r²SCAN predicts that Ba2Y2CuPtO8 (Pnma) has a one-dimensional rms displacement of Ba atoms at 0 K of 0.037 Å, a one-dimensional rms displacement of Y atoms at 0 K of 0.034 Å, a one-dimensional rms displacement of Cu atoms at 0 K of 0.039 Å, a one-dimensional rms displacement of Pt atoms at 0 K of 0.025 Å and a one-dimensional rms displacement of O atoms at 0 K of 0.058 Å. r²SCAN gives La3SbO7 (Cmcm) a one-dimensional rms displacement of La atoms at 0 K of 0.034 Å, a one-dimensional rms displacement of Sb atoms at 0 K of 0.029 Å and a one-dimensional rms displacement of O atoms at 0 K of 0.060 Å. r2SCAN+rVV10 gives BaP3 (barium phosphide) (P2_1/c) a one-dimensional rms displacement of Ba atoms at 0 K of 0.042 Å and a one-dimensional rms displacement of P atoms at 0 K of 0.054 Å. r²SCAN gives Lu2Cu(SO4)2(TeO3)2 (P-1) a one-dimensional rms displacement of Lu atoms at 0 K of 0.033 Å, a one-dimensional rms displacement of Cu atoms at 0 K of 0.043 Å, a one-dimensional rms displacement of Te atoms at 0 K of 0.035 Å, a one-dimensional rms displacement of S atoms at 0 K of 0.042 Å and a one-dimensional rms displacement of O atoms at 0 K of 0.062 Å. r²SCAN gives high-pressure orthorhombic FeP4 a one-dimensional rms displacement of Fe atoms at 0 K of 0.034 Å and a one-dimensional rms displacement of P atoms at 0 K of 0.042 Å. r2SCAN+rVV10 predicts that MgCd2ZnSe4 (I-4) has a one-dimensional rms displacement of Mg atoms at 0 K of 0.060 Å, a one-dimensional rms displacement of Cd atoms at 0 K of 0.047 Å, a one-dimensional rms displacement of Zn atoms at 0 K of 0.050 Å and a one-dimensional rms displacement of Se atoms at 0 K of 0.045 Å. r2SCAN+rVV10 gives K4Na2SbAs (P-6m2) a one-dimensional rms displacement of K atoms at 0 K of 0.070 Å, a one-dimensional rms displacement of Na atoms at 0 K of 0.079 Å, a one-dimensional rms displacement of Sb atoms at 0 K of 0.045 Å and a one-dimensional rms displacement of As atoms at 0 K of 0.052 Å. r²SCAN predicts that intermetallic PrMgNi4 (F-43m) has a one-dimensional rms displacement of Pr atoms at 0 K of 0.034 Å, a one-dimensional rms displacement of Mg atoms at 0 K of 0.059 Å and a one-dimensional rms displacement of Ni atoms at 0 K of 0.043 Å. r²SCAN gives γ-NaBH4 a one-dimensional rms displacement of Na atoms at 0 K of 0.080 Å, a one-dimensional rms displacement of B atoms at 0 K of 0.082 Å and a one-dimensional rms displacement of H atoms at 0 K of 0.163 Å. r²SCAN predicts that epsilon1-Cu3Ge (Pmmn) has a one-dimensional rms displacement of Cu atoms at 0 K of 0.046 Å and a one-dimensional rms displacement of Ge atoms at 0 K of 0.041 Å. r²SCAN predicts that LiBaPO4 (P31c) has a one-dimensional rms displacement of Li atoms at 0 K of 0.077 Å, a one-dimensional rms displacement of Ba atoms at 0 K of 0.038 Å, a one-dimensional rms displacement of P atoms at 0 K of 0.042 Å and a one-dimensional rms displacement of O atoms at 0 K of 0.065 Å. r²SCAN predicts that CaPdF6 (calcium palladium fluoride) (P-31c) has a one-dimensional rms displacement of Ca atoms at 0 K of 0.053 Å, a one-dimensional rms displacement of Pd atoms at 0 K of 0.037 Å and a one-dimensional rms displacement of F atoms at 0 K of 0.069 Å. r2SCAN+rVV10 predicts that Cs5Nb2S4Br9 (Immm) has a one-dimensional rms displacement of Cs atoms at 0 K of 0.051 Å, a one-dimensional rms displacement of Nb atoms at 0 K of 0.039 Å, a one-dimensional rms displacement of S atoms at 0 K of 0.056 Å and a one-dimensional rms displacement of Br atoms at 0 K of 0.053 Å. r²SCAN predicts that GaTaO4 (gallium tantalum oxide) (Pna2_1) has a one-dimensional rms displacement of Ga atoms at 0 K of 0.037 Å, a one-dimensional rms displacement of Ta atoms at 0 K of 0.027 Å and a one-dimensional rms displacement of O atoms at 0 K of 0.052 Å. r2SCAN+rVV10 predicts that BaMo3Te3 (barium molybdenum telluride) (P6_3/m) has a one-dimensional rms displacement of Ba atoms at 0 K of 0.042 Å, a one-dimensional rms displacement of Mo atoms at 0 K of 0.033 Å and a one-dimensional rms displacement of Te atoms at 0 K of 0.037 Å. r²SCAN predicts that Mg(HSO4)2 (P2_1/c) has a one-dimensional rms displacement of Mg atoms at 0 K of 0.054 Å, a one-dimensional rms displacement of H atoms at 0 K of 0.141 Å, a one-dimensional rms displacement of S atoms at 0 K of 0.045 Å and a one-dimensional rms displacement of O atoms at 0 K of 0.066 Å. r2SCAN+rVV10 predicts that YAsS4 (P-1) has a one-dimensional rms displacement of Y atoms at 0 K of 0.044 Å, a one-dimensional rms displacement of As atoms at 0 K of 0.043 Å and a one-dimensional rms displacement of S atoms at 0 K of 0.057 Å. r2SCAN+rVV10 predicts that La3Te4 (I-43d) has a one-dimensional rms displacement of La atoms at 0 K of 0.040 Å and a one-dimensional rms displacement of Te atoms at 0 K of 0.039 Å. r²SCAN predicts that ThTi2O6 (C2/c) has a one-dimensional rms displacement of Th atoms at 0 K of 0.028 Å, a one-dimensional rms displacement of Ti atoms at 0 K of 0.040 Å and a one-dimensional rms displacement of O atoms at 0 K of 0.056 Å. r²SCAN predicts that CuCoGeS4 (Imma) has a one-dimensional rms displacement of Cu atoms at 0 K of 0.046 Å, a one-dimensional rms displacement of Co atoms at 0 K of 0.036 Å, a one-dimensional rms displacement of Ge atoms at 0 K of 0.039 Å and a one-dimensional rms displacement of S atoms at 0 K of 0.045 Å. r²SCAN gives Ba4Nb3O10 (barium niobium oxide) (I4/mmm) a one-dimensional rms displacement of Ba atoms at 0 K of 0.036 Å, a one-dimensional rms displacement of Nb atoms at 0 K of 0.030 Å and a one-dimensional rms displacement of O atoms at 0 K of 0.057 Å. r²SCAN predicts that Mg2SiO4 (Fddd) has a one-dimensional rms displacement of Mg atoms at 0 K of 0.056 Å, a one-dimensional rms displacement of Si atoms at 0 K of 0.040 Å and a one-dimensional rms displacement of O atoms at 0 K of 0.056 Å. r²SCAN gives MgCuAs (magnesium copper arsenide) (P4/nmm) a one-dimensional rms displacement of Mg atoms at 0 K of 0.062 Å, a one-dimensional rms displacement of Cu atoms at 0 K of 0.054 Å and a one-dimensional rms displacement of As atoms at 0 K of 0.042 Å. r²SCAN gives Li3Ga(BO3)2 (P-1) a one-dimensional rms displacement of Li atoms at 0 K of 0.081 Å, a one-dimensional rms displacement of Ga atoms at 0 K of 0.039 Å, a one-dimensional rms displacement of B atoms at 0 K of 0.054 Å and a one-dimensional rms displacement of O atoms at 0 K of 0.059 Å. r²SCAN gives BaGa4O7 (Pmn21) a one-dimensional rms displacement of Ba atoms at 0 K of 0.045 Å, a one-dimensional rms displacement of Ga atoms at 0 K of 0.039 Å and a one-dimensional rms displacement of O atoms at 0 K of 0.061 Å. r²SCAN gives Rb2PdF4 (rubidium palladium fluoride) (P4/mmm) a one-dimensional rms displacement of Rb atoms at 0 K of 0.054 Å, a one-dimensional rms displacement of Pd atoms at 0 K of 0.043 Å and a one-dimensional rms displacement of F atoms at 0 K of 0.071 Å. r²SCAN gives Nd2AlO3N (I4mm) a one-dimensional rms displacement of Nd atoms at 0 K of 0.031 Å, a one-dimensional rms displacement of Al atoms at 0 K of 0.043 Å, a one-dimensional rms displacement of O atoms at 0 K of 0.055 Å and a one-dimensional rms displacement of N atoms at 0 K of 0.056 Å. r²SCAN predicts that 12R-Cs2NaAlF6 has a one-dimensional rms displacement of Cs atoms at 0 K of 0.044 Å, a one-dimensional rms displacement of Na atoms at 0 K of 0.064 Å, a one-dimensional rms displacement of Al atoms at 0 K of 0.047 Å and a one-dimensional rms displacement of F atoms at 0 K of 0.066 Å. r²SCAN gives Ba2BiF8 (barium bismuth fluoride) (Imm2) a one-dimensional rms displacement of Ba atoms at 0 K of 0.038 Å, a one-dimensional rms displacement of Bi atoms at 0 K of 0.036 Å and a one-dimensional rms displacement of F atoms at 0 K of 0.070 Å. r2SCAN+U gives CrSnSbO6 (P4_2nm) a one-dimensional rms displacement of Cr atoms at 0 K of 0.035 Å, a one-dimensional rms displacement of Sn atoms at 0 K of 0.029 Å, a one-dimensional rms displacement of Sb atoms at 0 K of 0.027 Å and a one-dimensional rms displacement of O atoms at 0 K of 0.052 Å. r²SCAN predicts that Ca3PtO6 (calcium platinum oxide) (R-3) has a one-dimensional rms displacement of Ca atoms at 0 K of 0.047 Å, a one-dimensional rms displacement of Pt atoms at 0 K of 0.027 Å and a one-dimensional rms displacement of O atoms at 0 K of 0.057 Å. r²SCAN gives intermetallic TiTaAl (P6_3/mmc) a one-dimensional rms displacement of Ti atoms at 0 K of 0.041 Å, a one-dimensional rms displacement of Ta atoms at 0 K of 0.028 Å and a one-dimensional rms displacement of Al atoms at 0 K of 0.048 Å.